With PBEsol at r2SCAN's lattice, we obtain for a fluorine–vacancy defect pair (F_{Te}–V_{Cd}) in cadmium(II) telluride (charge -1, Cs symmetry, local vibrational mode: the 2nd highest of 2) a harmonic frequency calculated in the 64-atom host supercell with one k-point of 184 cm-1.
Calculations on the CH₃CHC* → CH₂CHC* + H* step on Al-terminated D0₂₃-ZrAl₃(110) with RPBE//rev-vdW-DF2 (remark: not checked against measurements) yield a ΔEr (each adsorbed species calculated separately) of 0.21 eV.